Computed values

With r²SCAN, we obtain for an In atom (with a share of the trapped electrons; neighbours O at 2.13, 2.15, 2.19 and 2.33 Å; nearest metal Ga at 2.73 Å; 4.96 Å from the defect) at an O vacancy holding one H (charge -1; as H on metal; the missing O was bonded to 3 Ga; nearest metals Ga at 1.9 Å, Ga at 2.4 Å, Ga at 2.5 Å, Ga at 2.7 Å and Zn at 3.4 Å) in amorphous InGaZnO4 quenched at 3 K/ps (remark: a learned potential made the glass; it may ionize in a larger cell; metals trap two of the electrons, and in HSE06 such forms are almost never as stable as charge +1) a number of s electrons gained within the atom's sphere on introducing the defect of 0.10.
Calculations on SiO2 (P3121) (α-quartz phase, sheared on the (0001) plane in the [-12-10] direction, remaining stresses relaxed to zero) with RPBE (remark: the indices depend on the axes' setting, which may be turned 180° about c from the usual one; past the first instability in r2SCAN) yield a Cauchy shear stress at 14% shear strain of 7.77 GPa, a Cauchy shear stress at 17.5% shear strain of 10.3 GPa, a Cauchy shear stress at 21% shear strain of 12.7 GPa and a Cauchy shear stress at 24.5% shear strain of 14.9 GPa.